DFT results

CsAu3S2 (P-3m1) by r2SCAN+rVV10 -> magnetic moment 0.0 μB/atom
Tl4(CO3)F2 (Cm) by r2SCAN -> magnetic moment 0.0 μB/atom
Cu2CrSnSe4 (Pm) by r2SCAN -> magnetic moment 0.4 μB/atom
Re2NiOs (Ama2) by r2SCAN -> magnetic moment 0.0 μB/atom
Ta2MoC3 (P-3m1) by r2SCAN -> magnetic moment 0.0 μB/atom
CoCl2 (P21/c) by r2SCAN+rVV10 -> magnetic moment 0.0 μB/atom
SnBrF (Cmce) by r2SCAN+rVV10 -> magnetic moment 0.0 μB/atom
CrSiO3 (Pmma) by r2SCAN+U -> magnetic moment 0.0 μB/atom